{"formula": "SnIn", "sg": "I4_1/amd, No. 141", "xc": "AM05", "mean density of states in a window of roughly ±0.2 eV centred on EF [states/eV per atom]": 0.500, "mean magnitude of the group velocity on the Fermi surface [10⁵ m/s]": 11.55}
{"formula": "Ga4AuRu2", "sg": "I4/mmm, No. 139", "xc": "BEEF-vdW", "mean density of states in a window of roughly ±0.2 eV centred on EF [states/eV per atom]": 0.570}
{"formula": "CuNi", "sg": "Pm-3m, No. 221", "xc": "r2SCAN", "mean density of states in a window of roughly ±0.2 eV centred on EF [states/eV per atom]": 1.385, "mean magnitude of the group velocity on the Fermi surface [10⁵ m/s]": 2.059, "spin polarisation in the vicinity of the Fermi level [%]": -70.12, "max. atomic spin moment ms [μ_B]": 0.235}
{"formula": "BiGaCdTe", "sg": "R3m, No. 160", "xc": "r2SCAN", "mean density of states in a window of roughly ±0.2 eV centred on EF [states/eV per atom]": 0.032}
{"formula": "ScHfRuPt", "sg": "F-43m", "xc": "SOGGA", "mean density of states in a window of roughly ±0.2 eV centred on EF [states/eV per atom]": 0.714, "mean magnitude of the group velocity on the Fermi surface [10⁵ m/s]": 4.681}
{"formula": "ZnAg2GeTe4", "sg": "I-42m, No. 121", "xc": "PBEsol+D3(BJ)", "mean density of states in a window of roughly ±0.2 eV centred on EF [states/eV per atom]": 0.126}
{"formula": "W3Ta", "sg": "Immm, No. 71", "xc": "rev-vdW-DF2", "mean density of states in a window of roughly ±0.2 eV centred on EF [states/eV per atom]": 0.373, "mean magnitude of the group velocity on the Fermi surface [10⁵ m/s]": 7.788}
{"formula": "MnAuF6", "sg": "R-3", "xc": "LDA", "mean density of states in a window of roughly ±0.2 eV centred on EF [states/eV per atom]": 0.658, "spin polarisation in the vicinity of the Fermi level [%]": 94.04, "max. atomic spin moment ms [μ_B]": 2.588}
{"formula": "Sc3Pd2Ga3Si", "sg": "P-62m", "case": "on the lattice of Sc3Pd2Al3Si", "xc": "r2SCAN", "remark": "doubtful", "mean density of states in a window of roughly ±0.2 eV centred on EF [states/eV per atom]": 0.321}
{"formula": "AlCuAg", "sg": "Cc, No. 9", "xc": "PBEsol", "mean density of states in a window of roughly ±0.2 eV centred on EF [states/eV per atom]": 0.289, "Hill shear modulus [GPa]": 38.99, "modulus of elasticity (Hill average) [GPa]": 106.3, "unscreened plasma energy averaged over polarisation directions [eV]": 7.760, "product of resistivity and electron mean free path, averaged over directions [10⁻¹⁶ Ω m²]": 8.783, "Hill-averaged Poisson ratio": 0.363}
{"formula": "PtPd2MnO6", "sg": "Cmmm, No. 65", "case": "+1.5% biaxial strain in the (001) plane", "xc": "LDA+U", "mean density of states in a window of roughly ±0.2 eV centred on EF [states/eV per atom]": 0.413, "spin polarisation in the vicinity of the Fermi level [%]": -21.95, "max. atomic spin moment ms [μ_B]": 4.379}
{"formula": "1T-titanium diselenide", "sg": "P-3m1, No. 164", "case": "-1.2% uniaxial strain along [1-100]", "xc": "r2SCAN", "mean density of states in a window of roughly ±0.2 eV centred on EF [states/eV per atom]": 0.237, "mean magnitude of the group velocity on the Fermi surface [10⁵ m/s]": 3.467}
{"formula": "rock-salt NbC", "sg": "Fm-3m", "case": "+1.5% uniaxial strain along [111]", "xc": "optB88-vdW", "mean density of states in a window of roughly ±0.2 eV centred on EF [states/eV per atom]": 0.383, "mean magnitude of the group velocity on the Fermi surface [10⁵ m/s]": 7.742, "E_strained − E_unstrained [meV per atom]": 3.159, "σ (uniaxial, tension positive) [GPa]": 6.090}
{"formula": "AuMgP", "sg": "P4/nmm, No. 129", "xc": "HSE06", "mean density of states in a window of roughly ±0.2 eV centred on EF [states/eV per atom]": 0.026}
{"formula": "Pd2In2Sn", "sg": "P-3m1", "xc": "GAM", "mean density of states in a window of roughly ±0.2 eV centred on EF [states/eV per atom]": 0.330}
{"formula": "WTiN2", "sg": "Pmmn, No. 59", "xc": "r²SCAN+rVV10", "mean density of states in a window of roughly ±0.2 eV centred on EF [states/eV per atom]": 0.159}
{"formula": "AlIrMo", "sg": "Imma, No. 74", "xc": "HSE06", "mean density of states in a window of roughly ±0.2 eV centred on EF [states/eV per atom]": 0.555}
{"formula": "Si3CSn2", "sg": "Imm2, No. 44", "case": "+1.5% biaxial strain in the (100) plane, other dimensions held", "xc": "HSE03", "mean density of states in a window of roughly ±0.2 eV centred on EF [states/eV per atom]": 0.104, "E_strained − E_unstrained [meV per atom]": 6.183, "mean in-plane stress σ∥ (positive = tensile) [GPa]": 3.119}
{"formula": "Ba2ZrFeO6", "sg": "Fm-3m", "xc": "MS-B86bl", "mean density of states in a window of roughly ±0.2 eV centred on EF [states/eV per atom]": 0.431, "spin polarisation in the vicinity of the Fermi level [%]": -100, "max. atomic spin moment ms [μ_B]": 1.651}
{"formula": "Al5Ag", "sg": "Pmmm, No. 47", "xc": "SCAN", "mean density of states in a window of roughly ±0.2 eV centred on EF [states/eV per atom]": 0.357}
{"formula": "PtCuGa2", "sg": "I-4m2", "xc": "PBEsol", "mean density of states in a window of roughly ±0.2 eV centred on EF [states/eV per atom]": 0.246, "mean magnitude of the group velocity on the Fermi surface [10⁵ m/s]": 7.809, "Hill shear modulus [GPa]": 33.82, "modulus of elasticity (Hill average) [GPa]": 94.69, "second-order elastic constant C11 [GPa]": 221.1, "second-order elastic constant C12 [GPa]": 140.4}
{"formula": "Cu2NbTaSi4", "sg": "P4mm, No. 99", "xc": "HSE06", "mean density of states in a window of roughly ±0.2 eV centred on EF [states/eV per atom]": 0.137}
{"formula": "CuNiRhZr", "sg": "Pmmm, No. 47", "case": "+3% uniaxial strain along [001]", "xc": "rSCAN", "mean density of states in a window of roughly ±0.2 eV centred on EF [states/eV per atom]": 0.217, "mean magnitude of the group velocity on the Fermi surface [10⁵ m/s]": 3.759}
{"formula": "Zn2AgPt", "sg": "Fm-3m, No. 225", "xc": "HISS", "mean density of states in a window of roughly ±0.2 eV centred on EF [states/eV per atom]": 0.242, "mean magnitude of the group velocity on the Fermi surface [10⁵ m/s]": 13.95, "Hill shear modulus [GPa]": 35.39, "modulus of elasticity (Hill average) [GPa]": 97.97, "second-order elastic constant C11 [GPa]": 153.4, "second-order elastic constant C12 [GPa]": 135.1}
{"formula": "L10 IrV", "case": "-0.5% biaxial strain in the (100) plane", "xc": "OFR2", "mean density of states in a window of roughly ±0.2 eV centred on EF [states/eV per atom]": 1.059, "mean magnitude of the group velocity on the Fermi surface [10⁵ m/s]": 4.457, "E_strained − E_unstrained [meV per atom]": 1.376, "mean in-plane stress σ∥ (positive = tensile) [GPa]": -3.022}
{"formula": "PtMgLaGe2", "sg": "I-4m2, No. 119", "case": "on the lattice of SrMgPtGe2", "xc": "WC", "mean density of states in a window of roughly ±0.2 eV centred on EF [states/eV per atom]": 0.262}
{"formula": "RuY2Te", "sg": "R-3m, No. 166", "xc": "PBEsol", "mean density of states in a window of roughly ±0.2 eV centred on EF [states/eV per atom]": 0.499, "second-order elastic constant C11 [GPa]": 99.29, "second-order elastic constant C12 [GPa]": 59.15, "second-order elastic constant C13 [GPa]": 62.72, "second-order elastic constant C33 [GPa]": 113.9, "second-order elastic constant C44 [GPa]": 42.97}
{"formula": "Zn2Au2Ba", "sg": "I4/mmm, No. 139", "xc": "HSE06", "mean density of states in a window of roughly ±0.2 eV centred on EF [states/eV per atom]": 0.403}
{"formula": "Ag3Cd2", "sg": "Immm, No. 71", "xc": "TM", "mean density of states in a window of roughly ±0.2 eV centred on EF [states/eV per atom]": 0.262}
{"formula": "HfFeIrIn", "sg": "F-43m", "xc": "AM05", "mean density of states in a window of roughly ±0.2 eV centred on EF [states/eV per atom]": 0.276, "mean magnitude of the group velocity on the Fermi surface [10⁵ m/s]": 2.419}
{"formula": "LaBa3", "sg": "I4/mmm, No. 139", "xc": "PBEsol", "mean density of states in a window of roughly ±0.2 eV centred on EF [states/eV per atom]": 1.564, "mean magnitude of the group velocity on the Fermi surface [10⁵ m/s]": 3.421, "Hill shear modulus [GPa]": 8.51, "modulus of elasticity (Hill average) [GPa]": 20.44, "second-order elastic constant C11 [GPa]": 16.78, "second-order elastic constant C12 [GPa]": 8.70}
{"formula": "AuMoZr2", "sg": "Fm-3m, No. 225", "case": "on the lattice of Ti2MoAu", "xc": "LDA", "mean density of states in a window of roughly ±0.2 eV centred on EF [states/eV per atom]": 0.650, "mean magnitude of the group velocity on the Fermi surface [10⁵ m/s]": 4.767}